DFT-r2SCAN gives ScMg3Pd6 (P21/m) an avg. Bader vol. (Sc) of 10.3 Å³, an avg. Bader vol. (Mg) of 5.5 Å³ and an avg. Bader vol. (Pd) of 21.9 Å³.
DFT-r2SCAN gives Sc4SbPSe2 (P2/m) an avg. Bader vol. (Sc) of 11.5 Å³, an avg. Bader vol. (Sb) of 34.8 Å³, an avg. Bader vol. (P) of 29.0 Å³ and an avg. Bader vol. (Se) of 30.4 Å³.
r2SCAN+U gives K3CeAc2O6 (C2/m) an avg. Bader vol. (K) of 20.4 Å³, an avg. Bader vol. (Ce) of 18.8 Å³, an avg. Bader vol. (Ac) of 22.8 Å³ and an avg. Bader vol. (O) of 17.9 Å³.
DFT-r2SCAN predicts that Mg2Zn3Ga (Cm) has an avg. Bader vol. (Mg) of 6.7 Å³, an avg. Bader vol. (Zn) of 21.7 Å³ and an avg. Bader vol. (Ga) of 24.4 Å³.
DFT-r2SCAN gives Sr2RhAu (Amm2) an avg. Bader vol. (Sr) of 20.8 Å³, an avg. Bader vol. (Rh) of 34.1 Å³ and an avg. Bader vol. (Au) of 34.4 Å³.
DFT-r2SCAN predicts that CaLa3Si8 (P-4m2) has an avg. Bader vol. (Ca) of 14.2 Å³, an avg. Bader vol. (La) of 22.4 Å³ and an avg. Bader vol. (Si) of 22.3 Å³.
DFT-r2SCAN predicts that Sc2PdGa (Pmma) has an avg. Bader vol. (Sc) of 11.6 Å³, an avg. Bader vol. (Pd) of 26.0 Å³ and an avg. Bader vol. (Ga) of 24.1 Å³.
DFT-r2SCAN gives Ni2RuIr (I-4m2) an avg. Bader vol. (Ni) of 9.9 Å³, an avg. Bader vol. (Ru) of 13.3 Å³ and an avg. Bader vol. (Ir) of 15.6 Å³.